Relaxed structures from a DFT study of these cases:
- bis(acetylacetonato)dicarbonylruthenium adsorbed on wurtzite CoO(0001) with 5.7 bridging OH per nm² (a model of cobalt's native oxide)
- the reaction Ru(acac)2(CO)2 → RuC12H14O6* (in which the surface's O-H bond parts; Ru(acac)2(CO)2 = bis(acetylacetonato)dicarbonylruthenium) on wurtzite CoO(0001) with 5.7 bridging OH per nm² (a model of cobalt's native oxide)
- the reaction Ru(acac)2(CO)2 → Ru(acac)(CO)2* + acac* (Ru(acac)2(CO)2 = bis(acetylacetonato)dicarbonylruthenium) on wurtzite CoO(0001) with 5.7 bridging OH per nm² (a model of cobalt's native oxide)

They can include metastable forms and reference structures, such as a clean host or a free molecule. Learned potentials proposed many of the starting structures, and made any amorphous part.

A slab (Co48H16O56), relaxed in r2SCAN+rVV10 with the first 40 atoms held:
120
Lattice="12.7368 0 0 -6.3684 11.0304 0 0 0 32.5" pbc="T T F"
H 1.754 0.906 6.001
H 8.122 0.905 6.001
H 0.161 3.662 6
H 6.529 3.664 6.001
H -1.429 6.42 6.001
H 4.937 6.42 6.001
H -3.023 9.176 6.001
H 3.343 9.178 6.001
O 1.616 0.842 6.953
O 7.983 0.842 6.953
O 4.662 0.851 7.036
O 11.029 0.853 7.035
O 0.023 3.598 6.952
O 3.07 3.609 7.035
O 6.391 3.6 6.953
O 9.437 3.61 7.036
O -1.568 6.356 6.953
O 1.477 6.366 7.036
O 4.799 6.357 6.953
O 7.845 6.368 7.035
O -3.161 9.113 6.953
O -0.115 9.124 7.035
O 3.206 9.114 6.953
O 6.253 9.126 7.036
Co -0.131 1.685 7.573
Co 6.238 1.686 7.574
Co -1.722 4.443 7.574
Co 4.645 4.444 7.574
Co -3.314 7.199 7.574
Co 3.053 7.201 7.574
Co -4.906 9.958 7.574
Co 1.46 9.959 7.574
Co 3.228 1.888 7.74
Co 9.595 1.89 7.74
Co 1.635 4.645 7.739
Co 8.002 4.647 7.74
Co 0.044 7.403 7.741
Co 6.411 7.405 7.74
Co -1.55 10.16 7.74
Co 4.818 10.162 7.739
O 6.313 1.797 9.512
O -0.094 1.865 9.514
O 4.695 4.542 9.526
O -3.214 7.369 9.537
O 3.225 7.359 9.49
O 1.584 10.036 9.518
O -4.822 10.163 9.509
O -1.64 4.599 9.552
O 3.232 1.83 9.709
O 9.45 1.918 9.668
O 1.597 4.539 9.71
O 7.921 4.666 9.7
O 0.011 7.316 9.696
O 6.393 7.417 9.696
O -1.534 10.077 9.707
O 4.796 10.166 9.677
Co 7.893 0.852 10.143
Co 1.523 0.975 10.13
Co 6.31 3.64 10.133
Co 4.786 6.394 10.134
Co -3.239 9.231 10.149
Co -0.061 3.658 10.244
Co -1.646 6.445 10.216
Co 1.672 6.429 10.239
Co 3.205 9.18 10.199
Co 11.05 0.987 10.302
Co 4.802 0.888 10.394
Co 3.186 3.65 10.444
Co 9.5 3.741 10.359
Co 7.964 6.51 10.4
Co 0.059 9.155 10.392
Co 6.373 9.273 10.382
O 7.87 0.651 12.041
O 1.464 1.113 12.04
O 6.345 3.457 12.039
O 4.899 6.215 12.032
O 3.35 9.071 12.097
O -3.339 9.294 12.069
O 10.854 1.087 12.206
O -0.039 3.632 12.235
O -1.63 6.436 12.202
O 1.842 6.467 12.171
O 6.353 9.318 12.344
O 4.814 0.801 12.39
O 9.393 3.788 12.373
O 7.964 6.564 12.404
O 0.109 9.056 12.385
O 3.163 3.613 12.485
Co -1.648 4.571 12.578
Co -0.149 1.787 12.848
Co 3.459 7.306 12.818
Co 3.114 1.685 12.924
Co 6.454 1.713 12.862
Co 9.233 1.853 12.868
Co 4.888 4.478 12.867
Co 1.544 4.654 12.876
Co 7.694 4.668 12.877
Co 0.109 7.163 12.863
Co 6.25 7.443 12.86
Co -3.138 7.524 12.863
Co -1.614 9.925 12.854
Co 1.778 9.971 12.875
Co -4.817 10.326 12.855
Co 4.681 10.25 13.099
O 2.551 0.313 14.249
O 12.297 0.489 14.238
O 0.465 5.724 14.184
O -2.167 8.599 14.236
O 7.826 2.026 14.258
O 6.286 4.757 14.272
O 4.825 7.527 14.252
O 3.052 10.35 14.308
H 0.282 0.288 14.844
H 7.692 2.801 14.816
H 6.149 5.529 14.833
H -3.198 10.871 14.817
H 9.251 0.05 14.912
H -0.126 5.366 14.852
H -1.558 8.235 14.885
H 4.71 8.235 14.896

A slab (C12Co48H30O62Ru), relaxed in r2SCAN+rVV10 with the first 40 atoms held:
153
Lattice="12.7368 0 0 -6.3684 11.0304 0 0 0 32.5" pbc="T T F"
H 1.754 0.906 6.001
H 8.122 0.905 6.001
H 0.161 3.662 6
H 6.529 3.664 6.001
H -1.429 6.42 6.001
H 4.937 6.42 6.001
H -3.023 9.176 6.001
H 3.343 9.178 6.001
O 1.616 0.842 6.953
O 7.983 0.842 6.953
O 4.662 0.851 7.036
O 11.029 0.853 7.035
O 0.023 3.598 6.952
O 3.07 3.609 7.035
O 6.391 3.6 6.953
O 9.437 3.61 7.036
O -1.568 6.356 6.953
O 1.477 6.366 7.036
O 4.799 6.357 6.953
O 7.845 6.368 7.035
O -3.161 9.113 6.953
O -0.115 9.124 7.035
O 3.206 9.114 6.953
O 6.253 9.126 7.036
Co -0.131 1.685 7.573
Co 6.238 1.686 7.574
Co -1.722 4.443 7.574
Co 4.645 4.444 7.574
Co -3.314 7.199 7.574
Co 3.053 7.201 7.574
Co -4.906 9.958 7.574
Co 1.46 9.959 7.574
Co 3.228 1.888 7.74
Co 9.595 1.89 7.74
Co 1.635 4.645 7.739
Co 8.002 4.647 7.74
Co 0.044 7.403 7.741
Co 6.411 7.405 7.74
Co -1.55 10.16 7.74
Co 4.818 10.162 7.739
O 6.357 1.764 9.519
O -0.093 1.9 9.517
O 4.77 4.518 9.521
O -1.666 4.654 9.511
O 3.167 7.302 9.514
O -3.26 7.415 9.508
O 1.559 10.102 9.527
O -4.861 10.181 9.513
O 3.219 1.803 9.688
O 9.514 1.898 9.712
O 1.659 4.541 9.703
O 7.929 4.662 9.705
O 0.067 7.29 9.697
O 6.331 7.437 9.693
O -1.542 10.026 9.681
O 4.749 10.196 9.699
Co -0.066 3.745 10.146
Co 4.757 6.364 10.136
Co -1.663 6.501 10.137
Co 3.147 9.156 10.127
Co -3.269 9.26 10.148
Co 1.51 0.995 10.155
Co 6.351 3.588 10.184
Co 4.806 0.85 10.329
Co 7.925 0.881 10.262
Co 7.934 6.532 10.338
Co 11.115 1.013 10.388
Co 3.246 3.625 10.413
Co 9.537 3.756 10.355
Co 1.657 6.378 10.386
Co 0.056 9.135 10.366
Co 6.343 9.288 10.366
O 4.859 6.159 12.042
O 3.198 8.968 12.027
O 1.446 1.115 12.072
O 6.486 3.365 12.094
O -0.156 3.859 12.066
O -1.763 6.606 12.053
O -3.361 9.368 12.062
O 8.038 0.77 12.198
O 4.837 0.7 12.262
O 7.882 6.656 12.33
O 0.14 9.002 12.342
O 11.078 1.092 12.397
O 3.333 3.537 12.402
O 9.495 3.86 12.35
O 1.731 6.273 12.385
O 6.297 9.371 12.36
Co 7.784 4.743 12.679
Co 0.005 7.128 12.842
Co 3.386 7.208 12.811
Co 6.16 7.458 12.826
Co -3.234 7.6 12.838
Co 4.577 10.196 12.81
Co -4.828 10.366 12.842
Co 3.224 1.61 12.912
Co 9.388 1.971 12.903
Co -0.04 2.08 12.852
Co 1.61 4.373 12.868
Co 5.014 4.42 12.89
Co -1.631 4.84 12.851
Co -1.576 9.865 12.854
Co 6.466 1.618 13.032
Co 1.751 9.959 12.969
O 6.482 4.833 14.222
O 4.753 7.542 14.235
O 2.517 0.326 14.288
O 0.948 3.102 14.259
O -0.658 5.882 14.251
O -2.232 8.589 14.256
O 3.263 10.162 14.277
H 7.814 3.349 14.414
O 0.281 10.959 14.391
O 5.144 2.237 14.507
O 8.183 2.458 14.556
H 6.396 5.64 14.743
H 4.585 8.376 14.692
H 1.545 2.58 14.807
H -0.081 5.378 14.835
H -1.64 8.018 14.761
H -3.261 10.801 14.811
H 3.216 10.861 14.948
C 0.237 11.004 15.645
C 5.21 2.052 15.741
H 1.524 9.331 15.912
H 4.087 3.803 16.204
C 6.116 1.114 16.366
H -0.159 9.076 16.389
C 0.669 9.791 16.41
H 5.261 10.581 16.383
O 9.327 0.72 16.496
H 3.287 2.265 16.558
Ru 8.109 2.414 16.634
C 4.241 2.801 16.606
H 4.095 9.311 16.704
C 9.647 3.427 16.837
C 7.131 3.968 16.872
O -2.149 4.073 16.942
C 4.588 10.182 17.145
O 6.604 4.937 17.193
H 5.938 0.947 17.424
C 9.917 0.174 17.491
H 0.903 10.016 17.451
H 4.555 2.851 17.648
H 5.156 9.868 18.016
O 7.882 2.048 18.662
C 9.629 0.427 18.836
C 8.616 1.256 19.334
H 3.826 10.892 19.563
C 8.311 1.236 20.805
H 7.293 0.868 20.953
H 8.341 2.255 21.195
H 9.001 0.607 21.362

A slab (Co48H16O56), relaxed in r2SCAN+rVV10 with the first 40 atoms held:
120
Lattice="12.7368 0 0 -6.3684 11.0304 0 0 0 32.5" pbc="T T F"
H 1.754 0.906 6.001
H 8.122 0.905 6.001
H 0.161 3.662 6
H 6.529 3.664 6.001
H -1.429 6.42 6.001
H 4.937 6.42 6.001
H -3.023 9.176 6.001
H 3.343 9.177 6.001
O 1.616 0.841 6.953
O 7.983 0.842 6.953
O 4.662 0.851 7.036
O 11.029 0.853 7.035
O 0.023 3.599 6.952
O 3.07 3.609 7.035
O 6.391 3.6 6.953
O 9.437 3.61 7.036
O -1.568 6.356 6.953
O 1.477 6.366 7.036
O 4.799 6.357 6.953
O 7.845 6.368 7.035
O -3.161 9.113 6.953
O -0.115 9.124 7.035
O 3.206 9.114 6.953
O 6.253 9.125 7.036
Co -0.131 1.685 7.573
Co 6.237 1.686 7.574
Co -1.722 4.443 7.574
Co 4.645 4.444 7.574
Co -3.314 7.199 7.574
Co 3.053 7.201 7.574
Co -4.906 9.958 7.574
Co 1.461 9.959 7.574
Co 3.227 1.888 7.74
Co 9.595 1.89 7.74
Co 1.635 4.645 7.739
Co 8.002 4.647 7.74
Co 0.044 7.403 7.741
Co 6.411 7.405 7.739
Co -1.549 10.16 7.74
Co 4.818 10.162 7.739
O 6.331 1.792 9.51
O -0.086 1.873 9.522
O 4.747 4.536 9.518
O -1.623 4.608 9.548
O 3.181 7.321 9.508
O -3.254 7.419 9.52
O 1.571 10.043 9.518
O -4.856 10.177 9.508
O 3.247 1.801 9.699
O 9.471 1.935 9.674
O 1.609 4.536 9.728
O 7.964 4.673 9.702
O 0.022 7.317 9.694
O 6.36 7.41 9.692
O -1.559 10.064 9.706
O 4.76 10.157 9.677
Co 7.918 0.859 10.145
Co 6.365 3.635 10.128
Co 4.767 6.387 10.142
Co -1.678 6.47 10.147
Co 1.528 0.976 10.151
Co 3.176 9.159 10.187
Co -3.281 9.264 10.192
Co 11.058 0.983 10.295
Co -0.076 3.667 10.262
Co 1.641 6.425 10.311
Co 4.825 0.872 10.389
Co 3.232 3.627 10.372
Co 9.542 3.758 10.406
Co 7.953 6.523 10.385
Co 0.039 9.158 10.383
Co 6.352 9.27 10.372
O 7.957 0.664 12.043
O 6.457 3.451 12.032
O 4.822 6.182 12.045
O 1.508 1.148 12.055
O -1.761 6.537 12.072
O 3.285 8.994 12.086
O -3.417 9.396 12.104
O 10.904 1.05 12.218
O -0.052 3.661 12.279
O 1.707 6.38 12.305
O 6.315 9.289 12.321
O 4.897 0.786 12.379
O 3.307 3.554 12.414
O 9.529 3.835 12.405
O 7.907 6.58 12.38
O 0.1 9.07 12.377
Co 1.659 4.485 12.568
Co -0.129 1.792 12.823
Co -0.028 7.187 12.838
Co 3.382 7.247 12.849
Co 6.186 7.425 12.845
Co -3.227 7.593 12.829
Co 3.192 1.638 12.905
Co 6.531 1.708 12.863
Co 9.306 1.904 12.852
Co 4.998 4.454 12.863
Co 7.805 4.676 12.866
Co -1.566 4.773 12.876
Co -1.641 9.924 12.867
Co 1.773 9.968 12.872
Co 4.647 10.195 13.046
Co -4.91 10.369 13.017
O 12.539 0.278 14.099
O -0.55 5.858 14.219
O -2.215 8.593 14.224
O 2.662 0.357 14.286
O 7.907 2.034 14.258
O 6.379 4.751 14.263
O 4.765 7.501 14.254
O 3.081 10.299 14.31
H 7.768 2.807 14.818
H 6.243 5.512 14.838
H -1.615 8.099 14.793
H -3.073 10.905 14.829
H 9.283 0.023 14.886
H 0.041 5.502 14.888
H 4.65 8.223 14.882
H 0.071 0.33 15.019

A slab (C7Co48H22O60Ru), relaxed in r2SCAN+rVV10 with the first 40 atoms held:
138
Lattice="12.7368 0 0 -6.3684 11.0304 0 0 0 32.5" pbc="T T F"
H 1.754 0.906 6.001
H 8.122 0.905 6.001
H 0.161 3.662 6
H 6.529 3.664 6.001
H -1.429 6.42 6.001
H 4.937 6.42 6.001
H -3.023 9.176 6.001
H 3.343 9.177 6.001
O 1.616 0.841 6.953
O 7.983 0.842 6.953
O 4.662 0.851 7.036
O 11.029 0.853 7.035
O 0.023 3.599 6.952
O 3.07 3.609 7.035
O 6.391 3.6 6.953
O 9.437 3.61 7.036
O -1.568 6.356 6.953
O 1.477 6.366 7.036
O 4.799 6.357 6.953
O 7.845 6.368 7.035
O -3.161 9.113 6.953
O -0.115 9.124 7.035
O 3.206 9.114 6.953
O 6.253 9.125 7.036
Co -0.131 1.685 7.573
Co 6.237 1.686 7.574
Co -1.722 4.443 7.574
Co 4.645 4.444 7.574
Co -3.314 7.199 7.574
Co 3.053 7.201 7.574
Co -4.906 9.958 7.574
Co 1.461 9.959 7.574
Co 3.227 1.888 7.74
Co 9.595 1.89 7.74
Co 1.635 4.645 7.739
Co 8.002 4.647 7.74
Co 0.044 7.403 7.741
Co 6.411 7.405 7.739
Co -1.549 10.16 7.74
Co 4.818 10.162 7.739
O -0.059 1.847 9.529
O 6.295 1.768 9.524
O 4.759 4.548 9.508
O -1.625 4.592 9.545
O 3.177 7.349 9.508
O -3.25 7.4 9.515
O 1.571 10.045 9.524
O -4.845 10.173 9.507
O 3.251 1.809 9.703
O 9.46 1.925 9.673
O 1.6 4.554 9.732
O 7.965 4.658 9.7
O 0.015 7.337 9.694
O 6.368 7.397 9.682
O -1.54 10.096 9.717
O 4.741 10.166 9.67
Co 6.364 3.619 10.108
Co 4.758 6.401 10.122
Co -1.668 6.455 10.135
Co -3.253 9.253 10.146
Co 7.903 0.861 10.151
Co 1.552 0.966 10.185
Co -0.075 3.648 10.247
Co 3.17 9.175 10.232
Co 11.059 0.989 10.302
Co 1.638 6.45 10.302
Co 6.336 9.265 10.317
Co 3.237 3.642 10.35
Co 9.54 3.742 10.413
Co 7.954 6.506 10.378
Co 0.043 9.174 10.409
Co 4.796 0.884 10.465
O 6.445 3.437 12.014
O 4.799 6.207 12.021
O 7.901 0.681 12.055
O 1.618 1.069 12.102
O -1.739 6.507 12.059
O 3.287 9.04 12.134
O -3.354 9.327 12.055
O 10.895 1.081 12.21
O -0.055 3.61 12.258
O 1.708 6.428 12.297
O 6.247 9.235 12.253
O 3.278 3.633 12.365
O 9.524 3.825 12.409
O 7.899 6.551 12.371
O 0.088 9.09 12.409
O 4.775 0.817 12.503
Co 1.599 4.534 12.519
Co -0.084 1.732 12.825
Co 4.998 4.472 12.799
Co -0.033 7.194 12.847
Co 6.181 7.399 12.841
Co -3.22 7.532 12.803
Co -4.938 10.237 12.847
Co 6.472 1.712 12.883
Co 9.29 1.893 12.87
Co 7.798 4.648 12.865
Co -1.553 4.74 12.859
Co 3.386 7.285 12.857
Co -1.661 9.918 12.909
Co 1.763 10.006 12.908
Co 3.138 1.772 13.038
Co 4.687 10.236 13.101
O -0.108 0.283 14.036
O 6.355 4.742 14.246
O -0.54 5.825 14.209
O -2.22 8.502 14.244
O 7.867 2.057 14.26
O 4.78 7.44 14.269
O 3.082 10.403 14.313
O -3.972 10.538 14.557
H 7.726 2.833 14.815
H 3.194 4.925 14.781
H 0.065 5.406 14.831
H 6.214 5.527 14.79
H -1.623 7.992 14.803
H 9.287 0.112 14.909
O 2.098 2.156 14.851
H -3.45 9.782 14.878
H 4.725 8.108 14.961
H 4.164 3.546 15.312
C 2.053 3.257 15.544
C 3.271 4.131 15.535
Ru 1.017 0.448 15.719
H -2.006 4.103 15.998
C 0.946 3.676 16.268
O -0.453 1.743 16.386
C 6.563 10.007 16.398
C -0.276 2.986 16.491
H 3.396 4.626 16.498
H 1.022 4.657 16.723
O 6.031 9.059 16.779
C -1.48 3.78 16.904
C 2.108 0.601 17.232
H 10.581 3.163 17.492
H -1.204 4.68 17.452
O 2.783 0.66 18.163

A slab (C7Co48H22O60Ru), relaxed in r2SCAN+rVV10 with the first 40 atoms held:
138
Lattice="12.7368 0 0 -6.3684 11.0304 0 0 0 32.5" pbc="T T F"
H 1.754 0.906 6
H 8.122 0.905 6.001
H 0.161 3.662 6
H 6.529 3.664 6.001
H -1.429 6.42 6.001
H 4.937 6.42 6
H -3.023 9.176 6.001
H 3.343 9.178 6.001
O 1.616 0.842 6.953
O 7.983 0.842 6.953
O 4.662 0.851 7.036
O 11.029 0.853 7.035
O 0.023 3.598 6.952
O 3.07 3.609 7.035
O 6.391 3.6 6.953
O 9.437 3.61 7.036
O -1.568 6.356 6.953
O 1.477 6.366 7.036
O 4.799 6.357 6.953
O 7.845 6.368 7.035
O -3.161 9.113 6.953
O -0.115 9.124 7.035
O 3.206 9.114 6.953
O 6.253 9.126 7.036
Co -0.131 1.685 7.573
Co 6.238 1.686 7.574
Co -1.722 4.443 7.574
Co 4.645 4.444 7.574
Co -3.314 7.199 7.574
Co 3.053 7.201 7.574
Co -4.906 9.958 7.574
Co 1.46 9.959 7.574
Co 3.228 1.888 7.74
Co 9.595 1.89 7.74
Co 1.635 4.645 7.739
Co 8.002 4.647 7.74
Co 0.044 7.403 7.741
Co 6.411 7.405 7.739
Co -1.55 10.16 7.74
Co 4.818 10.162 7.739
O -0.053 1.819 9.52
O 6.295 1.771 9.525
O 4.722 4.54 9.518
O -1.635 4.589 9.545
O -3.229 7.379 9.525
O 3.208 7.371 9.496
O 1.575 10.046 9.526
O -4.825 10.163 9.507
O 3.244 1.84 9.714
O 9.466 1.92 9.676
O 1.594 4.558 9.707
O 7.951 4.647 9.703
O 0.007 7.342 9.696
O 6.388 7.389 9.681
O -1.54 10.107 9.72
O 4.757 10.164 9.67
Co 6.336 3.624 10.11
Co 4.771 6.396 10.112
Co -3.24 9.236 10.148
Co 7.902 0.865 10.15
Co 1.563 0.957 10.184
Co -0.063 3.633 10.198
Co -1.655 6.439 10.17
Co 1.658 6.448 10.242
Co 3.181 9.185 10.236
Co 11.064 0.982 10.312
Co 6.349 9.259 10.311
Co 3.196 3.666 10.416
Co 9.529 3.735 10.412
Co 7.966 6.494 10.385
Co 0.044 9.181 10.405
Co 4.785 0.899 10.462
O 6.393 3.446 12.019
O 4.838 6.212 12.01
O 7.886 0.688 12.056
O 1.635 1.025 12.106
O -1.659 6.451 12.122
O 3.306 9.065 12.139
O -3.332 9.277 12.061
O 10.889 1.072 12.218
O -0.041 3.529 12.164
O 1.773 6.488 12.205
O 6.259 9.223 12.245
O 3.163 3.697 12.434
O 9.504 3.82 12.418
O 7.943 6.536 12.384
O 0.085 9.113 12.416
O 4.747 0.838 12.505
Co 1.475 4.638 12.712
Co -0.064 1.696 12.807
Co 4.935 4.477 12.802
Co -1.513 4.634 12.784
Co 0.049 7.212 12.786
Co 3.427 7.3 12.837
Co 6.221 7.389 12.84
Co -3.16 7.493 12.817
Co -4.92 10.2 12.845
Co 6.453 1.719 12.88
Co 9.284 1.884 12.876
Co 7.765 4.636 12.872
Co -1.666 9.941 12.908
Co 1.771 10.018 12.909
Co 3.111 1.811 13.041
Co 4.702 10.228 13.116
O -0.111 0.267 14.045
O -0.029 5.508 13.998
O 6.316 4.741 14.244
O 7.851 2.063 14.256
O 4.81 7.44 14.261
O -2.174 8.507 14.253
O 3.078 10.412 14.323
O -3.984 10.478 14.564
H 7.71 2.838 14.813
H 6.173 5.53 14.781
H 9.28 0.124 14.915
O 2.099 2.111 14.901
H 3.244 4.803 14.853
H 0.142 5.321 14.927
H -1.544 8.094 14.85
H -3.451 9.73 14.883
H 4.753 8.101 14.96
H 4.206 3.439 15.425
C 3.316 4.035 15.634
Ru 1.012 0.383 15.732
C 2.093 3.173 15.651
H -1.944 4.064 16.18
O -0.442 1.677 16.432
C 1.016 3.567 16.435
C 6.555 9.938 16.394
C -0.225 2.905 16.616
H 3.441 4.556 16.582
O 6.03 8.984 16.775
H 1.123 4.522 16.936
C -1.409 3.71 17.068
C 2.112 0.494 17.241
H 10.645 3.086 17.642
H -1.111 4.582 17.649
O 2.799 0.521 18.165

A slab (C12Co48H30O62Ru), relaxed in r2SCAN+rVV10 with the first 40 atoms held:
153
Lattice="12.7368 0 0 -6.3684 11.0304 0 0 0 32.5" pbc="T T F"
H 1.754 0.906 6.001
H 8.122 0.905 6.001
H 0.161 3.662 6
H 6.529 3.664 6.001
H -1.429 6.42 6.001
H 4.937 6.42 6.001
H -3.023 9.176 6.001
H 3.343 9.178 6.001
O 1.616 0.842 6.953
O 7.983 0.842 6.953
O 4.662 0.851 7.036
O 11.029 0.853 7.035
O 0.023 3.598 6.952
O 3.07 3.609 7.035
O 6.391 3.6 6.953
O 9.437 3.61 7.036
O -1.568 6.356 6.953
O 1.477 6.366 7.036
O 4.799 6.357 6.953
O 7.845 6.368 7.035
O -3.161 9.113 6.953
O -0.115 9.124 7.035
O 3.206 9.114 6.953
O 6.253 9.126 7.036
Co -0.131 1.685 7.573
Co 6.238 1.686 7.574
Co -1.722 4.443 7.574
Co 4.645 4.444 7.574
Co -3.314 7.199 7.574
Co 3.053 7.201 7.574
Co -4.906 9.958 7.574
Co 1.46 9.959 7.574
Co 3.228 1.888 7.74
Co 9.595 1.89 7.74
Co 1.635 4.645 7.739
Co 8.002 4.647 7.74
Co 0.044 7.403 7.741
Co 6.411 7.405 7.74
Co -1.55 10.16 7.74
Co 4.818 10.162 7.739
O -0.051 1.853 9.506
O 6.268 1.865 9.523
O -1.686 4.627 9.529
O 4.68 4.617 9.532
O 3.14 7.346 9.534
O -3.199 7.387 9.506
O -4.767 10.106 9.516
O 1.594 10.163 9.489
O 3.207 1.872 9.693
O 9.597 1.852 9.7
O 7.942 4.537 9.696
O 1.596 4.624 9.695
O 0.007 7.341 9.692
O 6.352 7.331 9.706
O -1.587 10.13 9.697
O 4.806 10.106 9.694
Co 1.56 0.94 10.105
Co 7.896 0.976 10.095
Co -0.065 3.714 10.111
Co 6.244 3.695 10.212
Co 8.01 6.416 10.241
Co -1.646 6.458 10.226
Co -3.199 9.188 10.244
Co 3.141 9.185 10.155
Co 4.688 6.418 10.253
Co 0.048 9.216 10.271
Co 6.421 9.208 10.303
Co 4.763 0.933 10.403
Co 11.179 0.922 10.359
Co 3.162 3.703 10.431
Co 9.553 3.683 10.401
Co 1.601 6.458 10.425
O 1.488 0.898 12.011
O 7.827 1.026 12.008
O -0.121 3.659 12.026
O 6.17 3.726 12.145
O 3.097 9.191 12.075
O 4.771 6.407 12.22
O 8.093 6.396 12.197
O -1.668 6.475 12.158
O -3.175 9.147 12.185
O 0.126 9.231 12.199
O 6.479 9.164 12.301
O 11.176 0.828 12.353
O 4.696 0.881 12.393
O 9.555 3.619 12.42
O 3.131 3.663 12.381
O 1.638 6.459 12.381
Co 6.431 7.26 12.506
Co 0.001 1.893 12.747
Co 6.274 1.899 12.783
Co 7.857 4.518 12.808
Co -1.571 4.67 12.808
Co 4.755 9.961 12.837
Co -4.691 10.204 12.79
Co 1.636 10.269 12.761
Co 9.482 1.705 12.863
Co -0.041 7.355 12.936
Co -1.563 10.017 12.927
Co 3.002 1.783 13.048
Co 1.443 4.537 13.004
Co 3.259 7.477 13.022
Co 4.711 4.64 13.142
Co -3.134 7.422 13.063
O 1.307 2.627 14.093
O -0.179 5.366 14.122
O -1.33 8.397 14.148
O 2.798 0.02 14.209
O 8.912 0.296 14.223
O 4.249 8.755 14.323
O 7.319 2.485 14.37
O 6.776 5.198 14.377
O 3.483 5.861 14.425
H 7.861 1.73 14.678
H 7.382 5.883 14.711
H 3.153 10.823 14.776
O -3.749 6.88 14.917
H 4.927 8.388 14.899
H 2.339 0.269 15.015
H 1.142 2.815 15.02
O 4.77 3.478 15.026
H -0.367 5.391 15.064
H -1.326 8.404 15.105
H 1.307 7.084 15.332
C 2.857 5.644 15.502
H -3.225 9.263 15.618
C 3.8 3.38 15.902
Ru 6.707 3.745 15.879
O 8.688 4.32 16.029
H 4.204 1.295 16.142
C 2.052 6.769 16.072
C -3.387 7.166 16.095
C 2.899 4.392 16.162
H 2.712 7.626 16.232
C -3.289 8.616 16.493
C 3.713 2.102 16.687
H 2.669 1.839 16.869
H 2.201 4.234 16.976
H 1.558 6.5 17.005
H -4.201 8.871 17.045
C 6.741 2.376 17.118
C 9.184 4.87 17.078
C 6.113 4.964 17.146
C -3.149 6.202 17.104
H -2.454 8.799 17.173
H 4.19 2.208 17.664
O 6.805 1.532 17.9
O 5.749 5.719 17.936
H -2.763 6.576 18.045
H 9.54 3.021 18.084
C 9.284 4.051 18.336
H 8.317 4.031 18.847
H 10.018 4.461 19.027

A slab (Co48H16O56), relaxed in r2SCAN+rVV10 with the first 40 atoms held:
120
Lattice="12.7368 0 0 -6.3684 11.0304 0 0 0 32.5" pbc="T T F"
H 1.754 0.906 6.001
H 8.122 0.905 6.001
H 0.161 3.662 6
H 6.529 3.664 6.001
H -1.429 6.42 6.001
H 4.937 6.42 6.001
H -3.023 9.176 6.001
H 3.343 9.178 6.001
O 1.616 0.842 6.953
O 7.983 0.842 6.953
O 4.662 0.851 7.036
O 11.029 0.853 7.035
O 0.023 3.598 6.952
O 3.07 3.609 7.035
O 6.391 3.6 6.953
O 9.437 3.61 7.036
O -1.568 6.356 6.953
O 1.477 6.366 7.036
O 4.799 6.357 6.953
O 7.845 6.368 7.035
O -3.161 9.113 6.953
O -0.115 9.124 7.035
O 3.206 9.114 6.953
O 6.253 9.126 7.036
Co -0.131 1.685 7.573
Co 6.238 1.686 7.574
Co -1.722 4.443 7.574
Co 4.645 4.444 7.574
Co -3.314 7.199 7.574
Co 3.053 7.201 7.574
Co -4.906 9.958 7.574
Co 1.46 9.959 7.574
Co 3.228 1.888 7.74
Co 9.595 1.89 7.74
Co 1.635 4.645 7.739
Co 8.002 4.647 7.74
Co 0.044 7.403 7.741
Co 6.411 7.405 7.74
Co -1.55 10.16 7.74
Co 4.818 10.162 7.739
O 6.29 1.81 9.532
O -0.066 1.87 9.528
O -1.648 4.627 9.521
O 4.793 4.617 9.489
O 3.13 7.334 9.522
O -3.247 7.386 9.51
O -4.867 10.126 9.504
O 1.538 10.105 9.519
O 3.212 1.815 9.694
O 9.568 1.873 9.708
O 1.596 4.581 9.693
O 8.001 4.633 9.699
O 0.051 7.34 9.712
O 6.406 7.378 9.688
O -1.539 10.124 9.715
O 4.751 10.171 9.693
Co 1.523 0.94 10.141
Co 7.922 0.927 10.132
Co 6.369 3.668 10.125
Co -1.649 6.471 10.133
Co 4.758 6.454 10.124
Co -3.244 9.24 10.079
Co 3.138 9.185 10.14
Co -0.074 3.703 10.198
Co 3.237 3.691 10.266
Co 6.327 9.223 10.345
Co 4.775 0.921 10.449
Co 11.153 0.971 10.442
Co 9.572 3.714 10.42
Co 1.628 6.404 10.412
Co 7.977 6.467 10.412
Co 0.033 9.178 10.396
O 6.402 3.589 12.041
O 4.766 6.391 12.039
O -3.28 9.296 12.002
O 1.546 0.812 12.055
O 7.905 0.844 12.057
O -0.149 3.748 12.134
O -1.735 6.553 12.056
O 3.112 9.092 12.06
O 3.381 3.701 12.2
O 6.237 9.159 12.3
O 11.195 0.969 12.416
O 9.575 3.708 12.394
O 1.663 6.28 12.415
O 7.966 6.467 12.384
O 0.048 9.078 12.413
O 4.72 0.876 12.497
Co 4.935 4.631 12.74
Co -4.88 10.068 12.708
Co 6.412 1.824 12.785
Co 3.256 7.323 12.785
Co -3.218 7.524 12.798
Co 1.649 10.109 12.783
Co 0.12 1.946 12.867
Co 3.009 1.891 12.88
Co 1.6 4.325 12.891
Co -1.615 4.77 12.866
Co -0.038 7.152 12.878
Co -1.653 9.975 12.852
Co 9.439 1.801 13.019
Co 7.856 4.55 13.038
Co 6.232 7.313 13.04
Co 4.605 10.075 13.019
O 1.586 2.683 13.92
O 7.79 2.64 14.101
O 6.239 5.426 14.107
O 4.583 8.163 14.116
O 3.001 10.939 14.092
O -0.684 5.88 14.269
O -2.358 8.675 14.285
O -4.46 10.118 14.744
H -3.597 9.603 14.8
H -0.086 5.464 14.898
H -1.785 8.199 14.896
H 2.923 10.892 15.047
H 7.711 2.588 15.056
H 6.098 5.348 15.053
H 4.48 8.106 15.069
H -4.303 11.018 15.058
